DFT results

formula & symmetry & measured & functional & result \\
\hline
Sr$_{2}$IrSi$_{3}$ & Fmmm & - & DFT-r2SCAN & bulk modulus 69 GPa \\
ScMgCo & Cmcm & - & DFT-r2SCAN & optical reflectivity R at 450 nm 54 %; optical reflectivity R at 550 nm 58 %; optical reflectivity R at 633 nm 60 %; optical reflectivity R at 650 nm 60 % \\
HfNi$_{7}$P$_{2}$ & I4/mmm & - & DFT-r2SCAN & optical reflectivity R at 450 nm 50 %; optical reflectivity R at 550 nm 56 %; optical reflectivity R at 633 nm 58 %; optical reflectivity R at 650 nm 58 % \\
Mg$_{12}$ZnIn$_{3}$ & P4/mmm & - & DFT-r2SCAN & plasma frequency ω$_{p}$ 7.06 eV; rms electron group velocity at E$_{F}$ 10.5 ×10⁵ m/s; bulk resistivity × electron mean free path 10.8 ×10⁻¹⁶ Ω m²; ħω_p,min 6.49 eV; ω$_{p}$,max 7.33 eV; ρλ product along the best axis 10.1 ×10⁻¹⁶ Ω m² \\
Cs$_{2}$BeTiTe$_{4}$ & Fddd & - & r2SCAN+rVV10 & electron occupation of the 5p subshell per tellurium atom 4.6; VBM-referenced center of mass of the occupied Te 5p partial DOS -1.79 eV \\
Mg$_{2}$ScUO$_{6}$ & R3 & - & r2SCAN+U & enthalpy of formation -3.4 eV/atom \\
CaCu$_{9}$Ag$_{2}$ & R-3m & - & DFT-r2SCAN & plasma frequency ω$_{p}$ 5.35 eV; rms electron group velocity at E$_{F}$ 6.91 ×10⁵ m/s; bulk resistivity × electron mean free path 12.7 ×10⁻¹⁶ Ω m²; ħω_p,min 5.07 eV; ω$_{p}$,max 5.85 eV; ρλ product along the best axis 10.9 ×10⁻¹⁶ Ω m² \\
La2CoGeO6 & P21/c & - & r2SCAN+U & average net Bader charge per La atom 2.16 e; average net Bader charge per Co atom 1.40 e; average net Bader charge per Ge atom 2.51 e; average net Bader charge per O atom -1.37 e \\
Ru$_{2}$ZrIn & P4/mmm & - & DFT-r2SCAN & 400–700 nm absorption cross section per volume of a sphere in water in the small-particle limit 8.0 μm²/μm³; 700–1350 nm absorption cross section per volume of a sphere in water in the small-particle limit 6.9 μm²/μm³ \\
AuSn$_{4}$ & I4$_{1}$/a & AuSn4 (η, Aea2): formation enthalpy = -38.7 kJ/mol (273 K) & DFT-r2SCAN & enthalpy of formation 0.1 eV/atom \\
Zr$_{2}$TiSi$_{2}$ & P4/mbm & - & DFT-r2SCAN & atomic volume 18 Å³/atom \\
SrRuRhP$_{2}$ & I-4m2 & - & DFT-r2SCAN & density of states at the Fermi level 0.30 per eV per atom \\
AuPb$_{3}$ & I-42m & - & DFT-r2SCAN & imaginary part of the interband dielectric function at 0.5 eV 205; imaginary part of the interband dielectric function at 0.75 eV 107; imaginary part of the interband dielectric function at 1 eV 74; imaginary part of the interband dielectric function at 1.25 eV 49; imaginary part of the interband dielectric function at 1.5 eV 41; imaginary part of the interband dielectric function at 2 eV 27 \\
LiTlRhF$_{6}$ & Cmm2 & - & DFT-r2SCAN & energy above hull (E$_{hull}$) 81 meV atom⁻¹; atomization energy per atom 3.72 eV/atom; mass density 5.56 g/cm³; formation energy per atom including spin-orbit coupling -2.105 eV/atom \\
HfSe & P-6m2 & - & DFT-HSE06 & calculated energy gap including spin-orbit interaction 0.00 eV \\
ordered BeBr$_{1.5}$Cl$_{0.5}$ & Cm & - & r2SCAN+rVV10 & shear modulus 7.3 GPa; elastic modulus (E) 18.2 GPa; Poisson ratio (ν) 0.25; mass density 3.21 g/cm³; bulk modulus under hydrostatic loading 10.4 GPa; universal anisotropy factor A$_{U}$ 3.1 \\